First-principles data

Crystal, System, Theory, Remark, Mean energy of the second-lowest majority-spin Ce f level in the conduction band (above the valence band edge) [eV], Bottom of the second-lowest majority-spin Ce f level in the conduction band (above the valence band edge) [eV], Top of the second-lowest majority-spin Ce f level in the conduction band (above the valence band edge) [eV], Filling of the second-lowest majority-spin Ce f level in the conduction band [%], Share on Ce of the second-lowest majority-spin Ce f level in the conduction band [%]
MgZnO2 (Pmc21) with Ce on 3.12% of the Mg sites (6.6×10²⁰ cm⁻³), "ordered alloy, periodic array of neutral dopants, at the undoped r2SCAN lattice, no spin-orbit coupling", TASK on r2SCAN geometries, not checked against measurements, 4.49, 4.35, 4.53, 4.0, 52
MgZnO2 (Pmc21) with Ce on 6.25% of the Mg sites (1.3×10²¹ cm⁻³), "ordered alloy, periodic array of neutral dopants, at the undoped r2SCAN lattice, no spin-orbit coupling", LAK on r2SCAN geometries, not checked against measurements, 4.80, 4.45, 5.28, 0.0, 83